Calculated properties

r²SCAN+rVV10 gives RbCu2NbSe2S2 (space group #40) an average volume per atom of 24.6 Å3/atom. r2SCAN predicts that Ti9Ru15Ge8 (space group #134) has a ΔHf of -0.72 eV per atom.